rhombohedral GeK2Sc2Se5 (R3m) by r²SCAN+rVV10 => static dielectric constant 18
monoclinic ordered Cs0.25Li0.75N3 (C2) by r2SCAN => static dielectric constant 5
CdAsO2Cl (P1) by HSE06+D3 => static dielectric constant 10
monoclinic F39K35 (P2/m) by r²SCAN+rVV10 => static dielectric constant 5